Calculated properties

Within r2SCAN meta-GGA, Sc6MnBi2 [P-62m, No. 189] is found to have an atomic volume of 23.8 Å3/atom.